Task: estimate the HSE06 hybrid DFT result for a substitutional palladium impurity at the platinum site in PtIn6 [P4/mmm] (1 in 4).
Answer: substitutional energy 0.12 eV

Task: estimate the PBEsol+DMFT result for Rh4MnNiSe12 [P-1].
Answer: maximum PM-phase persistent d-shell moment 1.101 Bohr magnetons, largest equal-time local magnetic moment of any d shell 2.125 Bohr magnetons and quasiparticle mass renormalization 1.709

Task: estimate the BEEF-vdW result for a substitutional carbon impurity at the zinc site in zinc silicate phase II (1 in 8) (remark: doubtful: it includes the strain energy of another functional's geometry).
Answer: substitutional energy 6.57 eV

Q: What does HSE06 hybrid DFT give for a substitutional strontium impurity at the lanthanum site (17-fold site) in La3Ru2Zn9 [C2/m] (1 in 6)?
A: The substitutional energy is 1.03 eV.

Q: What does r2SCAN meta-GGA give for Cd substituting for Ca in Ca2Pd6As3 [P31m] (1 in 6)?
A: The cell length a is 7.311 Å, the c lattice constant is 4.379 Å, the average distance from the impurity site to the 15 nearest atoms is 3.211 Å and the relative variation of the volume per atom is -0.414 %.

Q: What does DFT (PBEsol) give for a substitutional chromium impurity at the gallium site in L12 Fe3Ga (1 in 8) (remark: doubtful)?
A: The substitutional energy is 0.95 eV.

Task: estimate the HSE06 hybrid DFT result for a (0001)-oriented surface of magnesium bismuthide (Mg3Bi2) [R-3c] (11.5 Å film) (remark: doubtful: it includes the strain energy of another functional's geometry).
Answer: surface energy per unit area 0.34 J m-2

Task: estimate the DFT (PBEsol) result for a slab cut parallel to the (110) plane of LaCu2SnSb (about 9 Å thick ({100} on the underlying tetragonal axes), with Ag for the outermost Cu).
Answer: ⟨dNN⟩ 2.685 Å, thickness between the outermost atoms 7.399 Å and substituent–host nearest-neighbor distance in the film 2.748 Å